Simulation summary

## In₂PSb in R3m, neutral P-on-Sb antisite (PSb), 28-atom cell, from the pure elements
MACE-MPA-0 (machine-learned potential) results
defect formation energy: -0.32 eV